formula; space group; theory; energy relative to the Ibam phase [meV per atom]
trigonal silicon diselenide (SiSe₂); P-3m1, No. 164; rev-vdW-DF2; 49.14